formula, space group, case, method, formation energy [eV]
aluminium fluoride (AlF₃), "Pm3̄m, cubic", "neutral interstitial H, 32-atom cell, Al-rich", r²SCAN, 2.5